[r2SCAN+rVV10] lone Pt adatom on 1.5% biaxially compressed Ag(111) (remark: not checked against measurements): lowest-barrier direction's hop activation energy = 0.044 eV